Calculated properties

Calculations on the (11-20) ordered AgTa0.5Nb0.5O3 surface (space group R-3, No. 148) (10.9 Å thick film) with DFT-LDA yield an electron affinity of 4.2 eV.
Calculations on a sheet of BiSbTe3 (space group R3m) (1 layer) with HSE06@PBE (remark: doubtful) yield an electron affinity of 4.0 eV.
Calculations on the (0 1 0) Al2GaP3 surface (space group Cc, No. 9) (5.8 Å thick film) with HSE06@PBE yield an electron affinity of 4.9 eV.
With PBE0@PBE, we obtain for the (1 1 0) facet of GaAs (gallium arsenide) (4.1 Å thick film) an electron affinity of 3.1 eV. Experiment gives the (110) surface of GaAs (F-43m) an electron affinity of 4.07 eV (single crystal, (110) face, photoelectric threshold minus gap).
With DFT (PBE), we obtain for the (0 0 1) facet of AgP2 (silver diphosphide) (space group P2_1/c, No. 14) (14.2 Å thick film) an electron affinity of 5.0 eV.
Calculations on a free-standing 2D crystal of PbC2O4 (lead oxalate) (space group P-1, No. 2) (1 ML) with rev-vdW-DF2 yield an electron affinity of 3.1 eV.
Calculations on the (11-20) surface of B2NP (space group R3m) (5.8 Å film) with DFT (PBEsol) yield an electron affinity of 4.3 eV.
With DFT-LDA, we obtain for a sheet of 3R-MoSSe (space group R3m) (4 layers) (remark: doubtful) an electron affinity of 5.8 eV.
With HSE06 hybrid DFT, we obtain for a sheet of H2P2ZrO6 (space group P-3m1) (2 layers) an electron affinity of 1.6 eV.
Calculations on the (11-20) GaInBAs3 surface (space group P3m1, No. 156) (7.9 Å thick film) with r2SCAN meta-GGA yield an electron affinity of 4.1 eV.
Calculations on the (1 0 0) Cs3BrI2 surface (space group Cmmm, No. 65) (6.3 Å thick film) with DFT (PBEsol) yield an electron affinity of 1.5 eV.
Calculations on the (1 0 0) Cd3STe2 surface (space group I-4m2, No. 119) (9.1 Å thick film) with DFT-LDA yield an electron affinity of 4.5 eV.
With revPBE+D3(BJ), we obtain for a (10-10) slab of LiCl (lithium chloride) (film thickness ~14 Å) an electron affinity of 1.1 eV.
Calculations on the (11-20) surface of Li2BiNbO6 (space group R-3) (10.3 Å film) with HSE06@PBE yield an electron affinity of 5.8 eV.
With r2SCAN meta-GGA, we obtain for the (0 1 0) β-lithium gallate surface (9.6 Å thick film) an electron affinity of 3.4 eV.
Calculations on the (1 0 0) In3PAsSb surface (space group Imm2, No. 44) (8.7 Å thick film) with r2SCAN meta-GGA yield an electron affinity of 4.0 eV.
With r2SCAN meta-GGA, we obtain for the (0 1 0) Pb3Se2Te surface (space group C2/c, No. 15) (13.2 Å thick film) an electron affinity of 3.9 eV.
Calculations on the (11-20) ordered Sc0.5In0.5N surface (space group R-3m, No. 166) (9.9 Å thick film) with HSE06 hybrid DFT yield an electron affinity of 3.5 eV.
With r2SCAN meta-GGA, we obtain for the (0 0 1) facet of low cristobalite (silica) (5.3 Å thick film) an electron affinity of 4.0 eV. Measurements on SiO2 (amorphous) find an electron affinity of 0.9 eV (298 K).
Calculations on the neutral In_Ga defect in a sheet of ordered In0.5Ga0.5Se (cell size N_atoms = 48) with DFT (PBEsol) (remark: doubtful) yield an electron affinity of 3.7 eV.
Calculations on the (1 0 0) ordered Sn0.25Si0.75 surface (space group Pmma, No. 51) (H-terminated 4.0 Å slab) with DFT (PBEsol) yield an electron affinity of 3.2 eV.
With DFT-LDA, we obtain for a free-standing 2D crystal of PtSn3S2Se6 (remark: doubtful) an electron affinity of 5.1 eV.
Calculations on the (0 0 1) m-zirconia surface (5.2 Å thick film) with DFT (PBEsol) yield an electron affinity of 3.2 eV. In experiments on ZrO2 (phase not stated), the electron affinity is 2.07 eV.
Calculations on the (0 1 0) orthorhombic magnesium silicon nitride surface (space group Pna2_1, No. 33) (12.9 Å thick film) with rev-vdW-DF2 yield an electron affinity of 2.8 eV.